Computed values

1. HfNi4Li (F-43m): HSE06 bulk modulus 161 GPa